DFT results

When diffusion of magnesium along a Σ7 (321)[-111] symmetrical tilt grain boundary in face-centered cubic aluminum is calculated with DFT (PBEsol) (remark: the same calculation in r2SCAN missed its lab check), the migration energy of the Mg–vacancy pair on Al sites along [-111] is 0.98 eV and the migration energy of the Mg–vacancy pair on Al sites along [1-45] is 0.98 eV.